DFT results

[DFT (r2SCAN)] tetragonal In₃IrSc₄ (P4/mmm) (remark: metallic, and in good metals electrons carry most of the heat): ratio of bulk to shear moduli (K/G) = 1.73, speed of longitudinal sound waves = 4.54 km s⁻¹, S-wave velocity V_S = 2.59 km s⁻¹, v_m = 2.88 km s⁻¹, Debye characteristic temperature = 312 K, glass limit of κ_lat = 0.71 W/(m K)